{"compound": "thermal ALD process for Mo5Si3 with MoF5 as the first precursor and Si3H8 as the second reactant on Si-terminated Mo5Si3(110)", "system": "doses: 10 Pa for 2 s then 100 Pa for 10 s, with 5 s purges", "method": "a mean-field microkinetic model on RPBE//rev-vdW-DF2 (worse than guessing on published processes)", "remark": "this model missed its lab check; growth from the precursor alone may be false; some by-products' volatility is assumed; saturation is unsure, as dense layers rebuild the surface; no growth of Mo5Si3; that may be false, as this functional puts deposition too far uphill; the amount may depend on the film's assumed reach", "net Mo growth per cycle at 300 °C [atoms/nm²]": 0.00, "net Si growth per cycle at 300 °C [atoms/nm²]": 0.00}
{"compound": "molybdenum thermal ALD on the Mo(110) surface by alternating Mo(C6H6)2 and CH3OH pulses", "system": "doses: 10 Pa for 2 s then 100 Pa for 10 s, with 5 s purges", "method": "a mean-field microkinetic model on optB88-vdW//rev-vdW-DF2 (worse than guessing on published processes)", "remark": "this model missed its lab check; the model has no sink for the precursor's carbon, so any that stays limits growth; saturation is unsure, as dense layers rebuild the surface; self-limited growth, with solid C favoured; not yet steady", "net Mo growth per cycle at 100 °C [atoms/nm²]": 1.4}
{"compound": "thermal MoSi2 ALD on Si-terminated hexagonal MoSi2(10-11) using a MoF6/SiH2I2 pulse sequence", "system": "doses: 10 Pa for 2 s then 100 Pa for 10 s, with 5 s purges", "method": "a mean-field microkinetic model on optB88-vdW//rev-vdW-DF2 (worse than guessing on published processes)", "remark": "this model missed its lab check; some by-products' volatility is assumed; saturation is unsure, as dense layers rebuild the surface; self-limited growth, off the film's composition; the amount may depend on the film's assumed reach", "net Mo growth per cycle at 300 °C [atoms/nm²]": 1.1, "net Si growth per cycle at 300 °C [atoms/nm²]": 0.37}